Simulation summary

product-complex minimum on the gas-phase potential energy surface for CH<sub>3</sub>CH<sub>2</sub>SH + Si(O)(OSiH<sub>3</sub>)<sub>3</sub> → CH<sub>3</sub>CHSH + Si(OH)(OSiH<sub>3</sub>)<sub>3</sub>, doublet; second reactant: a molecular model of a non-bridging oxygen, which is an Si-O radical; surface modeled: silica by ωB97X-D3(BJ) → S<sub>rel</sub> (298 K, 1 bar, separated reactants as zero) -188.0 J/(mol K), Σq_Hirshfeld (atoms of reactant 1) 0.28 e, total spin population on the atoms of the first reactant 0.96
reactant complex of the gas-phase reaction Al(CH3CH(CH3)O)(CH3)2 + SiF(OH)(OSiH3)2 → Al(OSiF(OSiH3)2)(CH3CH(CH3)O)(CH3) + CH4, singlet; second reactant: a molecular model of a silanol beside a fluoride; surface modeled: silica by ωB97X-D3(BJ) → S<sub>rel</sub> (298 K, 1 bar, separated reactants as zero) -252.2 J/(mol K), Σq_Hirshfeld (atoms of reactant 1) -0.16 e
product complex of the gas-phase silylation Al(CH3CH(CH3)O)(CH3)2 + SiH4 → Al(SiH3)(CH3)2 + CH3CH(CH3)OH, singlet by ωB97X-D3(BJ) → S<sub>rel</sub> (298 K, 1 bar, separated reactants as zero) -144.4 J/(mol K), Σq_Hirshfeld (atoms of reactant 1) 0.03 e
the product complex of the gas-phase reaction CoCp(CO)2 + C6H5OH → Co(OC6H5)(CO)2 + CpH, singlet; second reactant: a molecular model of a phenolic hydroxyl; surface modeled: an oxidised carbon mask, or a resist by ωB97X-D3(BJ) → S<sub>rel</sub> (298 K, 1 bar, separated reactants as zero) -183.9 J/(mol K), Σq_Hirshfeld (atoms of reactant 1) 0.35 e
product-side complex on the gas-phase abstraction pathway from TiCl<sub>3</sub> + H to TiCl<sub>2</sub> + HCl, triplet by ωB97X-D3(BJ) → S<sub>rel</sub> (298 K, 1 bar, separated reactants as zero) -77.5 J/(mol K), Σq_Hirshfeld (atoms of reactant 1) -0.14 e, total spin population on the atoms of the first reactant 2.00
pre-abstraction complex for AlH(CH<sub>3</sub>)<sub>2</sub> + CH<sub>3</sub> → Al(CH<sub>3</sub>)<sub>2</sub> + CH<sub>4</sub> (gas phase), doublet by ωB97X-D3(BJ) → S<sub>rel</sub> (298 K, 1 bar, separated reactants as zero) -121.7 J/(mol K), length of the additional Al-C bond between the two reactants 2.48 angstrom, order of the additional aluminum-carbon bond between the two reacting species from Mayer analysis 0.35, Σq_Hirshfeld (atoms of reactant 1) -0.18 e, total spin population on the atoms of the first reactant 0.18
product complex of the gas-phase protolysis RhCp(CO)2 + HI → RhI(CO)2 + CpH, singlet by ωB97X-D3(BJ) → S<sub>rel</sub> (298 K, 1 bar, separated reactants as zero) -141.6 J/(mol K), Σq_Hirshfeld (atoms of reactant 1) 0.23 e
the reactant complex of the gas-phase abstraction Co(tmeda)Cl2 + SiH3 → Co(tmeda)Cl + SiH3Cl, triplet; tmeda: tetramethylethylenediamine by ωB97X-D3(BJ) (remark: spin-contaminated) → S<sub>rel</sub> (298 K, 1 bar, separated reactants as zero) -170.4 J/(mol K), length of the additional Co-Si bond between the two reactants 2.32 angstrom, order of the additional cobalt-silicon bond between the two reacting species from Mayer analysis 0.72, length of the additional Cl-Si bond between the two reactants 2.88 angstrom, order of the additional chlorine-silicon bond between the two reacting species from Mayer analysis 0.13, Σq_Hirshfeld (atoms of reactant 1) 0.06 e
the reactant complex of the gas-phase oxygen transfer Ni(CO)3 + N2O → NiO(CO)3 + N2, singlet by ωB97X-D3(BJ) → S<sub>rel</sub> (298 K, 1 bar, separated reactants as zero) -134.2 J/(mol K), length of the additional Ni-N bond between the two reactants 2.06 angstrom, order of the additional nickel-nitrogen bond between the two reacting species from Mayer analysis 0.26, Σq_Hirshfeld (atoms of reactant 1) -0.10 e
product complex of the gas-phase ligand exchange Cu(iPr-amd) + AlH3 → CuH + AlH2(iPr-amd), singlet; iPr-amd: N,N'-diisopropylacetamidinate by ωB97X-D3(BJ) → S<sub>rel</sub> (298 K, 1 bar, separated reactants as zero) -154.7 J/(mol K), length of the additional Cu-Al bond between the two reactants 2.51 angstrom, order of the additional copper-aluminum bond between the two reacting species from Mayer analysis 0.36, length of the additional Cu-H bond between the two reactants 1.61 angstrom, order of the additional copper-hydrogen bond between the two reacting species from Mayer analysis 0.35, length of the additional C-Al bond between the two reactants 2.33 angstrom
reactant complex of the gas-phase abstraction Ir(MeCp)(chd) + OH → Ir(cyclo[C(CH2)CHCHCHCH])(chd) + H2O, doublet; chd: 1,3-cyclohexadiene by ωB97X-D3(BJ) → S<sub>rel</sub> (298 K, 1 bar, separated reactants as zero) -135.5 J/(mol K), length of the additional Ir-O bond between the two reactants 2.06 angstrom, order of the additional iridium-oxygen bond between the two reacting species from Mayer analysis 0.76, Σq_Hirshfeld (atoms of reactant 1) 0.27 e, total spin population on the atoms of the first reactant 0.90
intermediate in the gas-phase ligand-exchange reaction RuOF4 + AlCl3 → RuOClF3 + AlCl2F, singlet, with both the old and the new bonds by ωB97X-D3(BJ) → S<sub>rel</sub> (298 K, 1 bar, separated reactants as zero) -161.4 J/(mol K), Σq_Hirshfeld (atoms of reactant 1) 0.00 e